First-principles data

The (112̄0) face of C1 F1 O3 Rb1 Sr1 (P6̄m2) (7.9 Å thin film) was studied in DFT (r2SCAN), where its surface energy σ equals 0.52 J m⁻². The (101̄0) face of NiAs-type TiS (8.5 Å thin film) was studied in DFT (PBEsol) (remark: doubtful: it includes the strain energy of another functional's geometry), where its surface energy σ equals 1.39 J m⁻². The (112̄0) face of Ga3 P2 Sb1 (P3m1) (4.0 Å thin film) was studied in DFT (PBE) (remark: doubtful: it includes the strain energy of another functional's geometry), where its surface energy σ equals 0.39 J m⁻². The (0 0 1) face of fcc Ag (10.3 Å thin film) was studied in DFT (PBE) (remark: doubtful: it includes the strain energy of another functional's geometry), where its surface energy σ equals 0.78 J m⁻². In the lab, Ag (Fm-3m) shows a mean surface energy of 1.14 J/m² (crystal-vapor). The (1 0 0) face of Ga2 In1 Sb3 (I4̄m2) (4.4 Å thin film) was studied in PBEsol+D3 (remark: doubtful: it includes the strain energy of another functional's geometry), where its surface energy σ equals 0.59 J m⁻². The (1 1 0) face of CuAu-type NaBi (9.6 Å thin film) was studied in AM05, where its surface energy σ equals 0.33 J m⁻². The (1 0 0) face of BCT-ZnO (5.6 Å thin film) was studied in DFT (PBE), where its surface energy σ equals 0.51 J m⁻². The (001) surface of SrZrO3 (Pnma) (5.8 Å film) was studied in rigid-ion Morse (force field) (remark: doubtful), where its surface energy σ equals 1.75 J m⁻². Within DFT (PBEsol), the (1 0 0) face of Te8 W1 Zr1 (P422) (6.5 Å thin film) is found to have a surface energy σ of 0.22 J m⁻². The (0001) surface of β-Si3N4 (P63/m) (7.3 Å film) was studied in PBE+D3(BJ) (remark: doubtful: it includes the strain energy of another functional's geometry), where its surface energy σ equals 3.09 J m⁻². Experiment gives Si3N4 (phase not stated) a mean surface energy of 1.8 J/m² (powder, clean, not oxidised). The (0 1 0) face of Ag2 Al5 Cu2 Ni1 (Cm) (8.2 Å thin film) was studied in MACE-MPA-0 (machine-learned potential), where its surface energy σ equals 1.13 J m⁻². Within DFT (PBE), the (112̄0) face of Ge3 S1 Se1 Te1 (P3m1) (4.0 Å thin film) (remark: doubtful: it includes the strain energy of another functional's geometry) is found to have a surface energy σ of 0.09 J m⁻². The (1 0 0) face of Mo1 O4 Si1 (Cmmm) (9.5 Å thin film) was studied in DFT (PBE), where its surface energy σ equals 1.34 J m⁻². The (110) surface of TaCo2Ag (Fm-3m) (8.5 Å film) was studied in EAM (force field), where its surface energy σ equals 1.59 J m⁻². The (11-20) surface of Li2TaNbO6 (R-3) (5.2 Å film) was studied in DFT (r2SCAN), where its surface energy σ equals 1.00 J m⁻². The (001) surface of TiSe (Pnma) (12.3 Å film) was studied in DFT (PBE) (remark: doubtful: it includes the strain energy of another functional's geometry), where its surface energy σ equals 1.14 J m⁻². The (112̄0) face of Ni1 Ru1 (R3̄m) (3.9 Å thin film) was studied in MACE-MPA-0 (machine-learned potential), where its surface energy σ equals 2.43 J m⁻². Within PET-OMAD-S (machine-learned potential), the (1 1 0) face of Mg1 Te1 (Fm3̄m) (4.2 Å thin film) is found to have a surface energy σ of 0.37 J m⁻². Within PET-OMat-S (machine-learned potential), the (11-20) surface of LiNiOS (P3m1) (4.5 Å film) is found to have a surface energy σ of 0.85 J m⁻². The (1 1 1) face of fluorite-type NiSi₂ (12.6 Å thin film) was studied in PET-OMat-S (machine-learned potential), where its surface energy σ equals 1.11 J m⁻². Within SevenNet-0 (machine-learned potential), the (1 0 0) face of ordered W₀.₅Mo₀.₅ (Cmmm) (4.8 Å thin film) is found to have a surface energy σ of 4.33 J m⁻². Within DFT (PBE), the (112̄0) face of Al2 C1 S1 (P3m1) (5.2 Å thin film) (remark: doubtful: it includes the strain energy of another functional's geometry) is found to have a surface energy σ of 1.23 J m⁻². Within DFT (PBEsol), the (0 0 1) face of O2 Ti1 (Pnma) (4.5 Å thin film) is found to have a surface energy σ of 0.80 J m⁻². As measured, O2 Ti1 (rutile, P42/mnm) has a mean surface energy of 2.2 J/m² (surface enthalpy). Within SevenNet-l3i5 (machine-learned potential), the (1 0 0) face of Mo1 P2 (C2/m) (3.7 Å thin film) is found to have a surface energy σ of 1.10 J m⁻². Within DFT (PBE), the (1 0 0) face of O4 Ti1 V1 (Cmmm) (9.8 Å thin film) is found to have a surface energy σ of 0.55 J m⁻². Within DFT (PBE), the (1 1 1) face of L12 AuCu₃ (8.6 Å thin film) (remark: doubtful: it includes the strain energy of another functional's geometry) is found to have a surface energy σ of 1.03 J m⁻². Within MACE-MPA-0 (machine-learned potential), the (10-11) surface of ilmenite-type LiNbO3 (R-3) (13.0 Å film) is found to have a surface energy σ of 0.67 J m⁻². Within DFT (PBEsol), the (112̄0) face of Ca1 O3 Zr1 (P3m1) (5.3 Å thin film) (remark: doubtful: it includes the strain energy of another functional's geometry) is found to have a surface energy σ of 1.16 J m⁻². Within DFT (PBE), the (110) surface of LiRuGa2 (Fm-3m) (10.7 Å film) is found to have a surface energy σ of 0.97 J m⁻². The (0 1 0) face of Hg2 S4 Se1 Zn3 (Imm2) (5.9 Å thin film) was studied in DFT (PBEsol), where its surface energy σ equals 0.41 J m⁻². Within DFT (LDA), the (11-20) surface of GaScN2 (R3m) (5.0 Å film) (remark: doubtful: it includes the strain energy of another functional's geometry) is found to have a surface energy σ of 1.82 J m⁻². The (11-20) surface of NaInF4 (R-3m) (7.8 Å film) was studied in DFT (PBE), where its surface energy σ equals 0.30 J m⁻².